Simulation summary

[TiCl5(H2O)]2- in aqueous media (octahedral structure, 2S + 1 = 2) was studied in B3LYP-D4/C-PCM with no outer waters, where its maximum harmonic frequency ω_max equals 3803 cm⁻¹. Within B3LYP-D4/C-PCM with no outer waters, the uncharged aqueous species [RuO(C3H2O4)(H2O)3] (octahedral, triplet, ligand bound by 2 carboxyl O; ligand, in any protonation state: malonate) is found to have a maximum harmonic frequency ω_max of 3813 cm⁻¹. the monoanion [Ti(H3SiO4)2(OH)3(H2O)]⁻ in water solution (octahedral, singlet, ligand bound by 2 O, protonated at O ×6; ligand, in any protonation state: silicate) was studied in B3LYP-D4/C-PCM with no outer waters, where its maximum harmonic frequency ω_max equals 3834 cm⁻¹. Fe(C2H3N3)2(OH)(H2O)3²⁺ (aq) (octahedral, sextet, ligand bound by 2 ring N, protonated at ring N ×2; ligand, in any protonation state: 1,2,4-triazole) was studied in B3LYP-D4/C-PCM with no outer waters, where its maximum harmonic frequency ω_max equals 3816 cm⁻¹. Within B3LYP-D4/C-PCM with no outer waters, aqueous [Ta(C6H4O2)2(OH)2]⁻ (distorted octahedral, singlet, ligand bound by 4 phenolic O; ligand, in any protonation state: catecholate) is found to have a maximum harmonic frequency ω_max of 3827 cm⁻¹. Within B3LYP-D4/C-PCM with no outer waters, the aqueous [Ce(C4H5O6)(H2O)6]³⁺ ion (dodecahedral, singlet, ligand bound by 1 alcohol O and 1 carboxyl O, protonated at alcohol O and carboxyl O ×2; ligand, in any protonation state: L-tartrate) is found to have a maximum harmonic frequency ω_max of 3822 cm⁻¹. Zn(C3H4N2)3(H2O)3²⁺ (aq) (octahedral, singlet, ligand bound by 3 ring N, protonated at ring N ×3; ligand, in any protonation state: imidazole) was studied in B3LYP-D4/C-PCM with no outer waters, where its maximum harmonic frequency ω_max equals 3836 cm⁻¹. Within B3LYP-D4/C-PCM with no outer waters, aqueous [Cu(NO3)3(H2O)2]⁻ (square pyramidal, doublet, ligand bound by 3 O; ligand, in any protonation state: nitrate) is found to have a maximum harmonic frequency ω_max of 3832 cm⁻¹. aqueous [Ge(C2O4)3]²⁻ (octahedral, singlet, ligand bound by 6 carboxyl O; ligand, in any protonation state: oxalate) was studied in B3LYP-D4/C-PCM with no outer waters, where its maximum harmonic frequency ω_max equals 1785 cm⁻¹.